4H-silicon carbide, complex of Be at the Si position and vanadium at the Si position, 4H polytype, charge 0, spin 1/2, on the hexagonal site of Si and the quasi-cubic site of Si, about C1 symmetry, nucleus: C with 4 Si at 1.89 to 1.90 Å, 2.97 Å from the atom with the most spin by HSE06 -> smallest-magnitude principal component of the carbon-13 HFC tensor 4.85 MHz, principal ¹³C hyperfine coupling constant of intermediate magnitude 5.02 MHz, ¹³C hyperfine principal value A_zz (largest in magnitude) 26.5 MHz, core-polarization correction to the ¹³C Fermi-contact hyperfine coupling -7.92 MHz
C (Fd-3m), Ag on C's site, charge +1, spin 1, about C3v symmetry, nucleus: C with 3 C at 1.48 to 1.51 Å and 1 Ag at 1.89 Å, with the most spin, mean of 3 alike by HSE06 -> smallest-magnitude principal component of the carbon-13 HFC tensor 2.84 MHz, principal ¹³C hyperfine coupling constant of intermediate magnitude 4.23 MHz, ¹³C hyperfine principal value A_zz (largest in magnitude) 77.5 MHz, core-polarization correction to the ¹³C Fermi-contact hyperfine coupling -30.3 MHz